{"formula": "Mo₂Ti", "sg": "No. 65", "xc": "r2SCAN meta-GGA", "formation energy [eV/atom]": -0.07}
{"formula": "Fe₅Ge₂B", "sg": "No. 140", "xc": "r2SCAN meta-GGA", "remark": "the magnetic order is undecided", "largest atomic moment [μB]": 2.40, "magnetisation [T]": 1.43, "size of the spin polarisation at Fermi level [%]": 45, "lead of parallel spins over the best other order [meV per magnetic atom]": 1}
{"formula": "Si3AsH6", "sg": "P-3", "xc": "DD-RSH-CAM with spin-orbit coupling", "calculated band gap [eV]": 6.47}
{"formula": "V₂AlO₄", "sg": "No. 51", "xc": "r2SCAN meta-GGA", "density [g/cm³]": 4.49, "energy above competing phases [meV/atom]": 33, "cohesive energy [eV/atom]": 6.27, "states at Fermi level [per eV per atom]": 0.16}
{"formula": "Ag₃Si₅As₆", "sg": "No. 217", "xc": "r2SCAN+rVV10", "shear modulus [GPa]": 37, "Young's modulus [GPa]": 96}
{"formula": "Ag₁₅Cu₈HgP₈O₃₂", "sg": "No. 1", "xc": "r2SCAN meta-GGA", "remark": "the magnetic order is undecided", "net magnetic moment [μB/atom]": 0.02}
{"formula": "MoMgS₄", "sg": "No. 12", "xc": "vdW-DF3-opt2", "density [g/cm³]": 2.95, "energy above competing phases [meV/atom]": 310}
{"formula": "HfCr₂O₈(100) slab", "sg": "No. 63", "xc": "r2SCAN+rVV10", "semilocal ionisation energy [eV]": 7.78, "semilocal electron affinity [eV]": 6.69}
{"formula": "Ba₂Si₃O₈ (dibarium trisilicate)", "sg": "No. 4", "xc": "r2SCAN meta-GGA", "bulk modulus [GPa]": 63}
{"formula": "Zr₂Hf₂YCsN₆", "sg": "No. 164", "xc": "DFT (PBEsol)", "formation energy [eV/atom]": -1.64}
{"formula": "SiC (carborundum)", "sg": "No. 164", "experiment": "SiC (4H, P63mc): band gap = 3.26 eV (300 K)", "xc": "DD-r2SCANH", "calculated band gap [eV]": 2.75}
{"formula": "chalcopyrite ZnGeP2", "sg": "I-42d", "case": "(100) surface", "xc": "r2SCAN+rVV10", "surface energy [J/m2]": 1.13}